Calculated properties

compound; symmetry; functional; result
As1 La6 Se3 Sn2; C2/m; r2SCAN+rVV10; Se 4p PDOS at EF (states/eV/Se atom) 0.046
ordered Hf₀.₈Ti₀.₂N; R-3m; r2SCAN; average volume per atom 11 Å3/atom
Al3 Pd1 Sc1; Pnma; r2SCAN; "colour parameter L* 77; CIELAB a* 2; colour coordinate b* -2; chroma in the CIE L*a*b* colour space 3"
C₄H₆MnN₆O₃; P2₁/c; r2SCAN+rVV10; Weiss temperature θW -11 K
Ag1 F6 Ge1; P-1; r2SCAN shifted to the HSE06 gap; "absorption threshold for vertical transitions at α = 1 μm⁻¹ 3.12 eV; computed E_onset − Eg 0.06 eV; absorption threshold for vertical transitions at α = 10 μm⁻¹ 3.43 eV; α at 589 nm (direct transitions only) 0.00 per μm; theoretical maximum power conversion efficiency of a 0.5 μm thick solar cell from direct absorption 1.7 %"
ordered AgSe₀.₅S₁.₅; Cc; r2SCAN; "electron effective mass for density of states calculations 0.86 m₀; NC (300 K) 2e+19 cm^-3; E_CB2 − E_CB1 0.18 eV; mh 1.7 m₀; m*_DOS,h 1.7 m₀; effective density of states at the valence band edge at room temperature 5.5e+19 cm^-3"
Fe1 Mn1 N2; I-42d; r2SCAN; "intensity reflection coefficient at 450 nm 42 %; intensity reflection coefficient at 550 nm 42 %; intensity reflection coefficient at 633 nm 42 %; intensity reflection coefficient at 650 nm 41 %"
Ga1 Mg1 Pd1 Sr1; R3m; r2SCAN; "Pd 4d electron count per atom (filled states) 9.6; occupied Pd 4d band center relative to the Fermi level -3.06 eV; Ga 4s electron count per atom (filled states) 1.6; occupied Ga 4s band center relative to the Fermi level -6.17 eV; Ga 4p electron count per atom (filled states) 3.1; occupied Ga 4p band center relative to the Fermi level -1.92 eV"
Cu1 Ni5; Amm2; r2SCAN; "volume magnetization μ0M 0.62 T; spin polarization ratio at the Fermi level -76 %"
As3 Ca2 Ga1 Rh4; P-4m2; r2SCAN; "occupied As 4s band center relative to the Fermi level -12.11 eV; As 4p electron count per atom (filled states) 3.7; occupied As 4p band center relative to the Fermi level -4.39 eV"
Ba2CuIr3O12; P-1; r2SCAN+U; ΔHf -1.4 eV atom⁻¹
In11 Se16; P-4m2; r2SCAN+rVV10; B0 47 GPa